DFT results

a Ge dangling bond backed by two Si and one Ge near the interface of SiO2 on relaxed Si0.5Ge0.5(001) (0.5 Å into the Si0.5Ge0.5 from interface 2, total charge 0, reaction: Ge-H → bare Ge + H in a nearby bond) was studied in HSE06 (remark: one path at one site in one model; the products have a lower arrangement; this method missed its lab check), where its reaction energy ΔE_r (E_FS − E_IS) equals 1.95 eV.